Calculated properties

Q: What does r²SCAN+rVV10 on rescaled PBEsol geometries give for atomic bromine adsorbed on the (111) surface of Cu [#225] (unreconstructed stepped (557) surface with 12.4 Å wide terraces and close-packed A-type steps ({100}-type microfacets), one Br every 7.6 Å along the step direction) (remark: this method missed its lab check)?
A: The step binding energy (most stable step site vs. most stable terrace site, positive if the step is favored) is 0.26 eV, the change in step energy per unit length on moving Br from the terrace to the step is -34 meV/Å, the dilute-limit Boltzmann estimate of log10(best step site occupancy/best terrace site occupancy) at 25 °C is 4.4, the dilute-limit Boltzmann estimate of log10(best step site occupancy/best terrace site occupancy) at 200 °C is 2.8 and the dilute-limit Boltzmann estimate of log10(best step site occupancy/best terrace site occupancy) at 400 °C is 2.0.

Q: What does r²SCAN+rVV10 on rescaled PBEsol geometries give for adsorbed atomic Cl on the (110) surface of RuAl [Pm-3m] (unreconstructed, with the step along [1-11], on the vicinal (5 4 -1) surface with terraces 10.9 Å wide, one Cl per 10.3 Å of step) (remark: this method missed its lab check; run without spin, though a magnetic state may lie lower)?
A: The step binding energy (most stable step site vs. most stable terrace site, positive if the step is favored) is 0.30 eV, the change in step energy per unit length on moving Cl from the terrace to the step is -29 meV/Å, the dilute-limit Boltzmann estimate of log10(best step site occupancy/best terrace site occupancy) at 25 °C is 5.0, the dilute-limit Boltzmann estimate of log10(best step site occupancy/best terrace site occupancy) at 200 °C is 3.2 and the dilute-limit Boltzmann estimate of log10(best step site occupancy/best terrace site occupancy) at 400 °C is 2.2.